formula, symmetry, case, theory, remark, surface energy [J/m²], experiment
Zn₄Ni₂Y, I4/mmm, "(101) slab, t_film = 11.7 Å", r2SCAN+rVV10, -, 1.90, -
TiV2Ir, Ama2, "(110) surface, 3.9 Å film", HSE06, doubtful: it includes the strain energy of another functional's geometry, 2.53, -
ordered Cd₀.₂₅Hg₀.₅Zn₀.₂₅S, P3m1, "(112̄0) slab, t_film = 10.1 Å", MACE-MPA-0 (machine-learned potential), -, 0.18, -
PbFe2HfO6, Pmn21, "(010) surface, 11.1 Å film", r2SCAN+rVV10, not the ground state, 0.92, -
AlHf₆As₂, P6̄2m, "(101̄0) slab, t_film = 18.8 Å", r²SCAN, -, 1.82, -
RhMgSi₂, Cmcm, "(010) slab, t_film = 8.9 Å", HSE12s, doubtful: it includes the strain energy of another functional's geometry, 1.26, -
GaLa₆Sb₂, P6̄2m, "(101̄0) slab, t_film = 14.7 Å", SevenNet-l3i5 (machine-learned potential), -, 0.42, -
TaWAs₃, C2/m, "(100) slab, t_film = 11.0 Å", HISS, doubtful: it includes the strain energy of another functional's geometry, 0.74, -
Ta₂Ge, Pnma, "(100) slab, t_film = 6.8 Å", r²SCAN, -, 3.02, -
SnGa₃Pd, P2₁/m, "(010) slab, t_film = 5.8 Å", PBEsol, -, 0.82, -
GeSi₂O₆, C2/c, "(010) slab, t_film = 11.1 Å", HISS, doubtful: it includes the strain energy of another functional's geometry, 2.23, -
ordered Cd₀.₅Hg₀.₅S, I4̄2d, "(110) slab, t_film = 4.1 Å", PBEsol, -, 0.27, -
frankdicksonite (BaF₂), -, "(110) slab, t_film = 8.7 Å", PET-MAD-S 1.6 (machine-learned potential), -, 0.52, "BaF2 (fluorite, Fm-3m): surface energy 0.28 J/m² (controlled cleavage)"
ZrRb₂Cl₄Br₂, C2/m, "(010) slab, t_film = 3.6 Å", r2SCAN+SOC, -, 0.11, -
MnHf₅Sb₂, I4/mcm, "(101) slab, t_film = 4.9 Å", SevenNet-l3i5 (machine-learned potential), -, 1.01, -
InBiSe₃, Pnma, "(100) slab, t_film = 14.7 Å", HSE06, -, 0.29, -
AgPt₂Mo, P4/mmm, "(110) slab, t_film = 3.9 Å", HSE06, doubtful: it includes the strain energy of another functional's geometry, 2.03, -
MgIn8, I4/mmm, "(001) surface, 7.3 Å film", HSE06, -, 0.33, -
ZrIn2Al, I4/mmm, "(100) surface, 10.3 Å film", SCAN+rVV10, doubtful: it includes the strain energy of another functional's geometry, 1.55, -
InLaOSe₂, P4/nmm, "(100) slab, t_film = 4.1 Å", r²SCAN, -, 0.38, -
Ni5Cu4, I4/mmm, "(001) surface, 3.5 Å film", HSE12s, doubtful: it includes the strain energy of another functional's geometry, 0.90, -
TiNb2Mo, Fm-3m, "(110) surface, 4.5 Å film", PET-OMAD-S (machine-learned potential), -, 2.17, -
BaCu8P4, P-1, "(100) surface, 15.1 Å film", r²SCAN, -, 1.02, -
Ga₂CuAu₄Sr, R3̄m, "(101̄0) slab, t_film = 6.3 Å", r²SCAN, -, 0.92, -